Simulation summary

compound, case, functional, remark, result
"In-Ga-Zn oxide (amorphous, 2:1:1 metal atomic ratio)", "Zn atom (bonded to 4 O at 1.93 to 2.07 Å), defect-free, melt-quenched sample 6", r2SCAN, such values missed their lab check; a learned potential made the glass, ⁶⁷Zn quadrupolar coupling constant C_Q -15.8 MHz; asymmetry parameter η of the electric field gradient tensor 0.89
clean Ru(0001), "reaction HfCl4 → HfCl3* + Cl* at a full inhibitor layer of trimethylamine (bound by NMe3 → C3H8N* + ½ H2; 3.2 per nm²), less one molecule per cell,, 1.57 nm² periodic slab, gas held at 10 Pa", transition-state theory on r²SCAN+rVV10, not checked against measurements; with estimated vibrations, "Arrhenius parameter E_a for the rate constant from the adsorbed state at 250 °C 0.42 eV; base-10 logarithm of the Arrhenius A factor for reaction from the adsorbed precursor state in s⁻¹ at 250 °C 13.1; log k (base 10, k in s⁻¹) for the surface reaction from the adsorbed state at 250 °C 9.1; log10 of the rate constant of the reverse reaction in s⁻¹ at 250 °C 10.1; lg(r_f / s⁻¹) per site, reverse reaction excluded, T = 250 °C 4.1"
O vacancy near the interface of monoclinic-phase HfO2(001) on an amorphous SiO2 layer, "6.2 Å deep in the a-SiO2 layer measured from interface 1, bonded to 2 Si", HISS, one site in one model; shallow levels aren't counted; includes a wider rearrangement of the stack, preferred charge state with E_F at the top of the valence band of monoclinic HfO2 2 e; stable charge state at E_F = E_CBM of monoclinic HfO2 0.00 e
fragmentation of an isolated CF3CO molecule into CF3⁻ and CO upon electron attachment, parent molecule: trifluoroacetyl radical, r²SCAN-D4//ωB97X-D3(BJ), not checked against measurements, 0 K thermochemical limit for the reaction -1.07 eV
low-density a-InGaZnO4 (ρ = 5.24 g/cm³), "In atom (bonded to 4 O; to 5 O without the defect; 3.16 Å from the defect) at an O vacancy (charge +2; the missing O was bonded to 3 In and 1 Zn; nearest metals In at 2.4 Å, In at 2.6 Å, Zn at 2.8 Å, In at 3.2 Å and Zn at 3.3 Å)", r2SCAN, "such values missed their lab check, which had only other elements; a learned potential made the glass; includes a lasting rearrangement of the glass", quadrupole coupling constant C_Q of ¹¹⁵In 206 MHz; asymmetry parameter η of the electric field gradient tensor 0.64
"surface reaction SiH2N(CH3)2_ads → N(CH3)2_ads + SiH2_ads on tetragonal WSi2(112), Si termination", -, rev-vdW-DF2, this method missed its lab check, reaction barrier measured from the adsorbed reactant 0.43 eV
gaseous Ni(O)H⁻, "triplet, anion of: hydridooxonickel", ωB97M-V//ωB97X-D3(BJ), "the singlet is spin-contaminated, so the true gap is probably about twice this", ΔE_elec(singlet − triplet) 0.52 eV
non-defect Zr-O bond near the interface of a-SiO2 covered by a-ZrO2, "2.1 Å into the amorphous ZrO2 from interface 1, total charge 0, reaction: Zr-O + H2O → Zr-OH + H-O", HISS + transition-state theory with a kT/h prefactor, "one path at one site in one model; the bonds that change differ from those named; an end point may not be fully relaxed; may include a change elsewhere in the stack; more than one step, with one saddle converged; not checked against measurements", log10 of the zero-point-energy-corrected forward reaction frequency in Hz (s⁻¹) at 125 °C -13.6; log10 of the zero-point-energy-corrected forward reaction frequency in Hz (s⁻¹) at 400 °C -2.5
"In-Ga-Zn oxide (amorphous, 4:1:1 metal atomic ratio)", "O atom (bonded to 2 Ga and 1 Zn; 2.94 Å from the defect) at an O vacancy (charge +2; the missing O was bonded to 2 In and 2 Ga; nearest metals Ga at 2.2 Å, In at 2.3 Å, In at 2.5 Å, Ga at 2.8 Å and Zn at 3.3 Å)", r2SCAN, such values missed their lab check; a learned potential made the glass; includes a lasting rearrangement of the glass, NQCC C_Q for ¹⁷O 3.63 MHz; asymmetry parameter η of the electric field gradient tensor 0.70
bare α-Al2O3(0001), "F atom (bonded to W, and to Al of the surface; F-W 2.09 Å, F-surface Al 1.80 Å) of intact adsorbed WF6, coverage 0.73 per nm²", HSE06 ΔSCF on r²SCAN+rVV10 geometries, "not checked against measurements; partly dissociated, with a bond stretched by over 18%; at best metastable, as a reacted form is lower; a bond of the surface opens", F 1s BE shift (reference: F attached to W in WF6 vapor) -1.81 eV
monoclinic ZrO2, Hf dopant on a Zr site (Hf_Zr), r²SCAN with HSE06 band edges, a further charge may be stable, sole stable charge state 0.00 e
"Si(100)-(2×1), with one OH and one H on each dimer, and every OH on the same side of the row", "gain peak (mostly the O-H stretch of OH bonded to Hf and Si) in the infrared difference spectrum (after less before, reacting groups only, field normal to the surface, 20 cm-1 line width) of the step O-H* + HfCl4 → O-HfCl3* + HCl, 1.2 nm² cell", r²SCAN+rVV10, the product may have lower forms, harmonic vibrational wavenumber ν̃ 3684 1/cm
the reaction MoF6* + SiCl3* → MoF5* + SiCl3F* on Si-terminated Mo3Si(110), -, harmonic transition-state theory on RPBE//rev-vdW-DF2, "the saddle is only one stage's, and another may be higher; DFT didn't follow the whole path", "base-10 logarithm of the per-site forward rate constant in s⁻¹ at 200 °C and unit coverages -7.9; base-10 logarithm of the per-site forward rate constant in s⁻¹ at 300 °C and unit coverages -4.6; base-10 logarithm of the per-site forward rate constant in s⁻¹ at 400 °C and unit coverages -2.4; 300 °C reverse rate constant per site at unit coverages, log10(k/s⁻¹) -4.4"
second transition state in the aqueous cleavage of the Si-N bond of Si(NHSiH3)2(NH2)-NH2 (a cluster model of silicon nitride) by HF with H3O⁺, "3 further explicit waters, etchant at 1 mol/L, its parts already together, associative path; at this point: 2 H transfers", B3LYP-D4/C-PCM, -, distance between the central Si and the leaving N 1.994 angstrom; modulus of the imaginary frequency ω_i 632 1/cm
"H atom transfer from adsorbed CH2C to the Si-terminated TaSi2(10-12) surface, leaving CHC*", -, harmonic transition-state theory on optB88-vdW//rev-vdW-DF2, the same calculation in rev-vdW-DF2 missed its lab check on barriers; the surface itself rearranges, "log₁₀ of the forward rate constant k_f (s⁻¹) at 200 °C 3.1; log₁₀ of the forward rate constant k_f (s⁻¹) at 300 °C 4.9; log₁₀ of the forward rate constant k_f (s⁻¹) at 400 °C 6.2; 300 °C reverse rate constant per site at unit coverages, log10(k/s⁻¹) 4.2"
SiH3SiH2SiH2* decomposition to SiH3SiH2* and SiH2* over the Si-terminated (210) facet of TiSi (lattice parameters ordered b < c < a), -, harmonic transition-state theory on r²SCAN+rVV10//rev-vdW-DF2, the same calculation in rev-vdW-DF2 missed its lab check on barriers; an adsorbate has partly split, log₁₀ of the forward rate constant k_f (s⁻¹) at 200 °C 4.9; log₁₀ of the forward rate constant k_f (s⁻¹) at 300 °C 6.4; log₁₀ of the forward rate constant k_f (s⁻¹) at 400 °C 7.5
amorphous Si3N4 surface with 4.3 NH2 nm⁻² and 4.3 NH nm⁻², "reaction [C2H3O2]* + Mo(PhEt)2 → [C2H3O2]Mo(PhEt)* + PhEt (Mo(PhEt)2 = bis(ethylbenzene)molybdenum) at a full inhibitor layer of acetic acid (bound by AcOH + NH2* → C2H3O2* + NH3; 4.3 per nm²), less one molecule per cell,, 1.16 nm² supercell", rev-vdW-DF2//r²SCAN+rVV10, not checked against measurements; its edge-sharing tetrahedra may be unusually reactive; one patch of a glass that a learned potential made; the slab has a lower form, "reaction energy including product desorption, relative to the separated reactants 0.49 eV"
the reaction MoO2Br2* → MoO2Br* + Br* on Mo(110) precovered with 10.7 H per nm², 1.12 nm² cell, RPBE//rev-vdW-DF2, "the layer rearranges into a higher form than its reference, and a lower one may exist", transition-state energy relative to the gas-phase reactant -2.18 eV; difference in gas-referenced transition-state energy between the covered and clean surfaces (covered − clean) 0.88 eV
gas-phase reaction Ru(cyclo[CHCHCHCHN])(EtCp) + Si(OH)(OSiH3)3 → Ru(EtCp)(OH) + Si(OSiH3)3(cyclo[NCHCHCHCH]), second reactant: a molecular model of a lone silanol; surface modeled: silica, ωB97M-V//ωB97X-D3(BJ), -, Eckart κ(T) for the highest transition state at T = 100 °C 1; Eckart κ(T) for the highest transition state at T = 200 °C 1; Eckart κ(T) for the highest transition state at T = 300 °C 1; Eckart κ(T) for the highest transition state at T = 400 °C 1
the gas-phase dissociative ionization e⁻ + BBrI → BBr⁺ + I + 2 e⁻, -, CCSD(T)//ωB97X-D3(BJ), not checked against measurements, 0 K thermochemical limit for the reaction 11.53 eV
the reaction AlBr* → Al* + Br* on Al-terminated Al3Ti(110), -, r²SCAN+rVV10//rev-vdW-DF2, this method puts whole depositions too far uphill, Δ_rE for separately adsorbed species 0.28 eV
polar Pca2_1 HfO2(001) slab between the (110) faces of two tantalum electrodes shorted together, "8-cation-layer film, bcc-Ta strained to the film lattice, abrupt monodomain model, polarization referenced to the cubic fluorite phase", r²SCAN+rVV10, the same calculation in HSE06 missed its lab check, electron Schottky barrier height with polarization pointing away from the interface 1.43 eV; n-type Schottky barrier with polarisation pointing towards the interface 1.91 eV; hole barrier height for polarization directed away from the interface 3.58 eV; depth of the valence-band maximum below the electrode Fermi level (P toward the interface) 3.10 eV
ligand substitution [Ni(H2O)6]²⁺ + C4H4O6²⁻ ⇄ [Ni(C4H4O6)(H2O)5]⁰ + H2O in aqueous medium, "ligand, in any protonation state: L-tartrate", ωB97M-V/SMD//B3LYP-D4 with 12 explicit outer waters, this method missed its lab check; the method's mean absolute error on like measurements is 1.8 log units, binding constant expressed as log10 K at 25 °C 6.2; standard Gibbs free energy of reaction at 25 °C -35.2 kJ mol⁻¹
AlH(N(CH3)3)(ads) → AlH(ads) + N(CH3)3(ads) on IrAl(110) (Al/Ir-terminated), -, harmonic transition-state theory on r²SCAN+rVV10//rev-vdW-DF2, the same calculation in rev-vdW-DF2 missed its lab check on barriers; the saddle has no imaginary mode on a rigid slab, "300 °C reverse rate constant per site at unit coverages, log10(k/s⁻¹) 7.1"